DFT results

* rhombohedral Sc8ZrC6 in R-3, at 1.5 GPa: HSE calculated bandgap energy 0.0 eV
* trigonal RbIrBiO6 in P312: r²SCAN calculated bandgap energy 0.0 eV
* tetragonal Ta5Mn3 in P4/mmm, +1.5% uniaxial strain along [001]: r²SCAN calculated bandgap energy 0.0 eV
* Pb2MgSe3 in Immm: HSE calculated bandgap energy 1.1 eV